DFT results

According to DFT-r2SCAN, YPtGa3 [I4mm] has a ρλ along the worst axis of 14.6 ×10⁻¹⁶ Ω m².
According to DFT-r2SCAN, Sc₃IrPd₂ [Cmmm] has a ρλ along the worst axis of 11.3 ×10⁻¹⁶ Ω m².
According to DFT-r2SCAN, MoFe4Al3 [P4/mmm] has a ρλ along the worst axis of 23.6 ×10⁻¹⁶ Ω m².
At the DFT-r2SCAN level, Sc₂PtSn [P4/mmm] shows a ρλ along the worst axis of 15.0 ×10⁻¹⁶ Ω m².
According to DFT-r2SCAN, Ca₅La [P4/mmm] has a ρλ along the worst axis of 35.4 ×10⁻¹⁶ Ω m² and a transport spin polarization of -37 %.
At the DFT-r2SCAN level, RhPd2Sb6 [P-31m] shows a ρλ along the worst axis of 22.5 ×10⁻¹⁶ Ω m².
At the DFT-r2SCAN level, Mg2TaPd9 [P4/mmm] shows a ρλ along the worst axis of 21.2 ×10⁻¹⁶ Ω m².
According to DFT-r2SCAN, TiPt₂Au [P4/mmm] has a ρλ along the worst axis of 26.3 ×10⁻¹⁶ Ω m².
At the r²SCAN+rVV10 level, Bi₂Cu₂InO₄S₂ [I4/mmm] shows a ρλ along the worst axis of 966 ×10⁻¹⁶ Ω m².
At the DFT-r2SCAN level, La₂IrPdP₂ [P6̄m2] shows a ρλ along the worst axis of 161 ×10⁻¹⁶ Ω m².
According to DFT-r2SCAN, Ta₃FeN [Cmcm] has a ρλ along the worst axis of 26.4 ×10⁻¹⁶ Ω m².
According to DFT-r2SCAN, Zr₂Pd₄ZnAl [P3̄m1] has a ρλ along the worst axis of 14.2 ×10⁻¹⁶ Ω m².
At the DFT-r2SCAN level, Ta₂Sn [I4/mmm] shows a ρλ along the worst axis of 18.4 ×10⁻¹⁶ Ω m².
At the DFT-r2SCAN level, PrCdTl [P6₃/mmc] shows a ρλ along the worst axis of 24.6 ×10⁻¹⁶ Ω m² and a transport spin polarization of -20 %.
According to DFT-r2SCAN, CaPdAu₁₁ [C2/m] has a ρλ along the worst axis of 23.1 ×10⁻¹⁶ Ω m².
At the DFT-r2SCAN level, Fe₄Pd₃Pt₂ [C2/m] shows a ρλ along the worst axis of 13.6 ×10⁻¹⁶ Ω m² and a transport spin polarization of 62 %.